Crystal & Symmetry & System & Method & Remark & net magnetic moment μ [μB/atom] & experimental value \\
\hline
ordered MnSe0.5Te0.5 & C222 & +2% strain applied along the [001] axis & DFT-PBEsol & - & 0.00 & - \\
L10 MnPd & P4/mmm & +3% shear strain between [100] and [001] & WC & - & 0.00 & - \\
PbCuGd & P63/mmc & - & DFT-r2SCAN & - & 2.40 & - \\
V2YNa3O8 & P-3m1 & - & PBE+U & - & 0.00 & - \\
ReMoTe4 & P-6m2 & - & r²SCAN+rVV10 & - & 0.16 & - \\
FeMnIn2O6 & R3 & at the lattice parameters of Bi2MnFeO6 & revPBE & - & 0.77 & - \\
NiRu2Co & P3m1 & - & DFT (LDA) & - & 0.40 & - \\
V3HfO8 & P-4m2 & - & AM05 & - & 0.25 & - \\
Mn2SrAs2 & P-3m1 & ferromagnetic configuration & DFT-HSE06 & - & 1.77 & - \\
CrCuInAl & P4mm & - & DFT (LDA) & not the ground state & 0.57 & - \\
FeBiO3 & P4mm & - & LAK & not the ground state & 1.00 & FeBiO3 (perovskite): saturation moment per atom 0.01 μB (in a saturating field, 5 K, weak ferromagnetism of canted antiferromagnet, epitaxial film, SQUID magnetometry) \\
VMoTe4 & P-6m2 & (0001) biaxial strain, ε = -1.5% & rev-vdW-DF2 & - & 0.15 & - \\
Fe2CsSiAs & I4mm & ferromagnetic (001) sheets with alternating magnetization & optB88-vdW & - & 0.00 & - \\
CrTe2 & - & ultrathin sheet & RPBE & - & 0.00 & - \\
AlMn2As3 & P-6m2 & at p = 6 GPa & DFT-PBE & doubtful: the run may have ended in a false, metastable or unconverged electronic or spin state & 0.85 & - \\
Ni2SiO5 & Cmc21 & - & PBE+U & - & 0.25 & - \\
MgMn & Pm-3m & - & LAK & - & 0.00 & - \\
VMo3S7Se & P3m1 & - & rev-vdW-DF2 & - & 0.06 & - \\
Ga3CoZr5 & P63/mcm & - & DFT-PBE & - & 0.00 & - \\
ordered In0.5Ga0.5VO4 & P-3m1 & - & DFT-r2SCAN & - & 0.00 & - \\
rutile FeF2 & P42/mnm & (001) biaxial strain, ε = +2% & WC & - & 0.00 & FeF2 (amorphous): saturation moment per atom 1.3 μB (film, approximate; saturated at high field, below 21 K, magnetization) \\
Cd2Mn2SeTe3 & P3m1 & +1% uniaxial strain along [1-100] & DFT-PBE & - & 1.22 & - \\
Ru2Sr3O7 & I4/mmm & - & r²SCAN+rVV10 & - & 0.34 & - \\
CoNiF4 & Cmmm & +3.6% biaxial strain in the (001) plane & mBJ & - & 0.17 & - \\
FeCrCl4 & Cm & (001) biaxial strain, ε = -1.2% & rev-vdW-DF2 & - & 1.31 & - \\
NiPtFe & P3m1 & (0001) biaxial strain, ε = -1% & DFT-PBEsol & - & 1.25 & - \\
MoW2VS8 & P3m1 & at p = 0.5 GPa & DFT (LDA) & - & 0.00 & - \\
MnFe3N & Pm-3m & -1% uniaxial strain along [110] & DFT-PBEsol & - & 1.91 & - \\
HgMn & P4/mmm & at the lattice parameters of PdHg & DFT-r2SCAN & - & 2.03 & - \\
Ru6GaSn & P-6m2 & - & revPBE & - & 0.25 & - \\
FeLaO3 & R-3c & at p = 3 GPa & DFT (LDA) & - & 0.62 & FeLaO3 (orthorhombic perovskite, Pnma) at ambient pressure: saturation moment per atom 0.0088 μB (single crystal, in a saturating field, weak ferromagnetic moment of canted antiferromagnet, bulk) \\
Ni5Fe2Mn3 & P4/mmm & (001) biaxial strain, ε = +1.5% & DFT-PBEsol & - & 1.98 & - \\